Calculated properties

MACE-MPA-0 (machine-learned potential) predicts that Ge3Sn3Si2 in Cm, no. 8 (+1% (001) biaxial strain) has an energy relative to the unstrained cell of 1.151 meV/atom and a mean in-plane stress, positive in tension of 0.686 GPa.
DFT-PBEsol gives CaAuGa6 in P4/mmm, no. 123 (-3% (001) biaxial strain) an energy relative to the unstrained cell of 1.919 meV/atom and a mean in-plane stress, positive in tension of -0.982 GPa.
DFT-PBEsol predicts that alpha-cesium lead chloride (uniaxial [110] strain of +3%, laterally clamped) has an energy relative to the unstrained cell of 3.286 meV/atom and a uniaxial stress, positive in tension of 1.068 GPa.
DFT-r2SCAN gives Sr3SiO in Imma, no. 74 (+1% (100) biaxial strain) an energy relative to the unstrained cell of 1.746 meV/atom and a mean in-plane stress, positive in tension of 1.141 GPa.
rev-vdW-DF2 predicts that Hf2Zr2S5Se3 in Pm (+4.5% shear strain between [100] and [010]) has an energy relative to the unstrained cell of 7.566 meV/atom and a shear stress of 2.308 GPa.
PET-MAD-S 1.6 (machine-learned potential) predicts that γ′-NbCo3 (uniaxial [001] strain of +1.6%, laterally clamped) has an energy relative to the unstrained cell of 3.394 meV/atom and a uniaxial stress, positive in tension of 5.755 GPa.
r2SCAN+D3(BJ) predicts that LuHI2 in P6_3/mmc, no. 194 (uniaxial [11-20] strain of +1.6%, laterally clamped) has an energy relative to the unstrained cell of 1.513 meV/atom and a uniaxial stress, positive in tension of 1.359 GPa.
SevenNet-0+D3(BJ) (machine-learned potential) gives CdZn3O4 in R-3m, no. 166 (+2% (0001) biaxial strain) an energy relative to the unstrained cell of 6.767 meV/atom and a mean in-plane stress, positive in tension of 5.018 GPa.
EAM (force field) predicts that FeCo3Pt in P21/m (+0.75% biaxial strain in the (001) plane) has an energy relative to the unstrained cell of 0.486 meV/atom and a mean in-plane stress, positive in tension of 0.844 GPa.
DFT-PBEsol gives Ca3SiO in Imma (-3% biaxial strain in the (010) plane) an energy relative to the unstrained cell of 18.95 meV/atom and a mean in-plane stress, positive in tension of -5.353 GPa.
PET-OMat-S (machine-learned potential) gives InSnO3 in P-31m (-2.4% biaxial strain in the (0001) plane) an energy relative to the unstrained cell of 10.24 meV/atom and a mean in-plane stress, positive in tension of -3.991 GPa.
MACE-MPA-0 (machine-learned potential) gives rock-salt tantalum carbide (-0.8% (001) biaxial strain) an energy relative to the unstrained cell of 3.821 meV/atom and a mean in-plane stress, positive in tension of -6.981 GPa.
SevenNet-0 (machine-learned potential) predicts that Ba3Mg3In2Ga in P-62m, no. 189 (+3% (11-20) biaxial strain) has an energy relative to the unstrained cell of 4.577 meV/atom and a mean in-plane stress, positive in tension of 0.701 GPa.
PET-MAD-S 1.6 (machine-learned potential) gives InSbF6 in C2/m (+1.5% uniaxial strain along [100]) an energy relative to the unstrained cell of 0.233 meV/atom and a uniaxial stress, positive in tension of 0.288 GPa.
rev-vdW-DF2 gives HfSn3S6Se2 in P3m1, no. 156 (+1.5% (10-10) biaxial strain) an energy relative to the unstrained cell of 2.315 meV/atom and a mean in-plane stress, positive in tension of 1.099 GPa.
optPBE-vdW gives Ge2Te5 in C2/m (+1.8% shear strain between [100] and [010]) an energy relative to the unstrained cell of 0.457 meV/atom and a shear stress of 0.240 GPa.
rVV10 predicts that C6H8N10O10 in P-1, no. 2 (-0.5% (001) biaxial strain) has an energy relative to the unstrained cell of 0.052 meV/atom and a mean in-plane stress, positive in tension of -0.175 GPa.
DFT-PBEsol predicts that Te in P3121 (+2.4% uniaxial strain along [0001]) (remark: doubtful: it relaxed to a cell whose proportions differ from the given one's by over 8%) has an energy relative to the unstrained cell of 3.309 meV/atom and a uniaxial stress, positive in tension of 1.413 GPa.
MACE-MPA-0 (machine-learned potential) predicts that 8H-zinc sulfide in P6_3mc, no. 186 (+2.4% (11-20) biaxial strain) has an energy relative to the unstrained cell of 8.996 meV/atom and a mean in-plane stress, positive in tension of 2.954 GPa.
DFT-r2SCAN predicts that K2In2S3Te in C2, no. 5 (+2% biaxial (010) strain at constant perpendicular cell length) has an energy relative to the unstrained cell of 3.993 meV/atom and a mean in-plane stress, positive in tension of 1.018 GPa.
MACE-MPA-0 (machine-learned potential) predicts that Na5CuO2Te in P4/mmm, no. 123 ([100]–[001] shear strain: +1.2%) has an energy relative to the unstrained cell of 0.110 meV/atom and a shear stress of 0.137 GPa.
DFT-PBEsol gives In6GaAs6Sb in R3m, no. 160 (+3.6% (0001) biaxial strain) an energy relative to the unstrained cell of 23.27 meV/atom and a mean in-plane stress, positive in tension of 3.472 GPa.
DFT-HSE06 predicts that Eu2H3Cl in P-3m1, no. 164 (+1.6% (0001) biaxial strain) (remark: doubtful: the result may have an error that comes from the set-up or the analysis) has an energy relative to the unstrained cell of 1.050 meV/atom.
vdW-DF2 predicts that Ca2HfTiO6 in I4/m, no. 87 (ε_[100] = +1.6%, uniaxial) has an energy relative to the unstrained cell of 1.831 meV/atom and a uniaxial stress, positive in tension of 3.020 GPa.